DFT results

HSE12s run on Ag2MgMnO4 (P2/m) finished: calculated E_gap = 1.50 eV
rev-vdW-DF2 run on CrFI2 (Immm) finished: formation energy from the elements = -1.33 eV atom⁻¹
r²SCAN run on FeIn4Sc2Sn2 (I4/mmm) (remark: without LO-TO splitting) finished: maximum zone-center phonon frequency (no LO-TO splitting) = 246 cm-1
SCAN run on C3N6Y2 (C2/m), +2.4% biaxial strain parallel to (001) finished: CBM effective mass = 0.79 mₑ
SevenNet-l3i5 (machine-learned potential) run on Au6NbZn (P4/mmm) (remark: without LO-TO splitting) finished: maximum zone-center phonon frequency (no LO-TO splitting) = 138 cm-1
r²SCAN run on stannite CuInMn2Se4, +0.5% uniaxial strain parallel to [110] finished: magnetic moment = 0.00 μ_B/atom
HSE06 run on RhTi2 (I4/mmm) finished: calculated E_gap = 0.00 eV [observed: RhTi2 (phase not stated): band gap 0 eV (a metal, no gap)]
AM05 run on zinc metasilicate (Ibam) (remark: doubtful: a label or description may not fit the structure that was computed) finished: orientationally averaged electronic relative permittivity εr,∞ = 2.660
r²SCAN run on Pd3Ti2V4 (Fmm2), [010], [001] shear strain component = +4.5% finished: calculated E_gap = 0.00 eV
PBEsol+D3(BJ) run on chalcopyrite magnesium silicon phosphide finished: harmonic average of the effective mass of holes over crystal directions = 0.343 mₑ, optical transition energy (median) = 4.434 eV
r²SCAN run on Pb4SnSeTe4 (I4/mmm) finished: threshold energy for strong absorption (10 per micrometer) = 1.337 eV, optical reflectivity at a wavelength of 589 nm = 62.98 %, n(589 nm) = 6.092, 589 nm extinction coefficient = 3.941, n(193 nm) = 1.266, 193 nm extinction coefficient = 1.222
BEEF-vdW run on Cs2BaZn2Te4 (C2/m) finished: cell volume per atom = 41.8 Å³/atom